| Crystal | Space group | Functional | Result |
|---|---|---|---|
| PtRuY2 | P4/mmm, tetragonal | DFT (r2SCAN) | main component V_zz of the EFG tensor at Y -1.71 ×10²¹ V/m²; asymmetry parameter of the electric field gradient at Y 0.97; main component V_zz of the EFG tensor at Ru -4.59 ×10²¹ V/m²; asymmetry parameter of the electric field gradient at Ru 0.00; magnitude of C_Q(Ru) 51.1 MHz; highest Ru NQR frequency 15.3 MHz |
| BiMgCo3O8 | R-3m | r²SCAN+U | main component V_zz of the EFG tensor at Bi -36.9 ×10²¹ V/m²; asymmetry parameter of the electric field gradient at Bi 0.00; magnitude of C_Q(Bi) 376 MHz; highest Bi NQR frequency 62.7 MHz; main component V_zz of the EFG tensor at Mg 0.077 ×10²¹ V/m²; asymmetry parameter of the electric field gradient at Mg 0.00 |